First-principles data

We ran r2SCAN meta-GGA on θ-CuAl$_{2}$ (101)[010] STGB with interstitial C (one solute per 0.92 nm² of boundary area) (remark: not checked against measurements; a lower structure of the clean boundary exists) and found that its segregation energy from an interstitial site in bulk CuAl2 (negative if bound) (most stable site) is -0.64 eV.